{"compound": "alpha-Al2O3", "space_group": "R-3c", "system": "Ge on Al's site next to Zr on Al's site, charge -1, spin 1/2, about C3 symmetry, nucleus: O with 4 Al at 1.81 to 2.02 Å, 4.2 Å from the atom with the most spin, mean of 3 alike", "method": "r2SCAN on HSE06 geometries", "remark": "in a test radical the isotropic part was over 25% off the all-electron value", "isotropic ¹⁷O hyperfine coupling a [MHz]": -4.27, "axial ¹⁷O hyperfine coupling b (A∥ = a + 2b) [MHz]": -0.49}
{"compound": "monoclinic HfO2", "space_group": "P2_1/c", "system": "Mg-C pair (Mg_{Hf}–C_{O}), charge 0, spin 1, on the O site with 3 Hf at a mean 2.08 Å, about C1 symmetry, nucleus: O with 1 C at 1.33 Å, 1 Mg at 2.15 Å and 2 Hf at 2.18 to 2.73 Å, 1.33 Å from the atom with the most spin", "method": "PBEsol on HSE06 geometries", "remark": "the ground state is unsure", "isotropic ¹⁷O hyperfine coupling a [MHz]": -4.56, "axial ¹⁷O hyperfine coupling b (A∥ = a + 2b) [MHz]": 12.0, "quadrupole coupling eQVzz/h of ¹⁷O [MHz]": -5.40, "net spin on the atom (in its Voronoi cell) [electrons]": 0.290}